DFT results

Compound & Space group & System & Method & Result \\
\hline
SiP & P-3m1 & -2% biaxial strain in the (0001) plane & r²SCAN+D3(BJ) & strain energy Es 11.27 meV atom⁻¹; mean biaxial stress (tension positive) -4.492 GPa \\
GeSi2 & P3m1 & -2.4% uniaxial strain parallel to [0001] & WC & strain energy Es 6.414 meV atom⁻¹; σ_uniaxial (tensile > 0) -4.067 GPa \\
RbIn4I5 & I4/m & +2.25% biaxial strain in the (001) plane, other dimensions held & LDA & strain energy Es 6.225 meV atom⁻¹; mean biaxial stress (tension positive) 1.072 GPa \\
B4N2PAs & R3m & -1% uniaxial strain parallel to [0001] & PET-MAD-S 1.6 (machine-learned potential) & strain energy Es 1.649 meV atom⁻¹; σ_uniaxial (tensile > 0) -5.827 GPa \\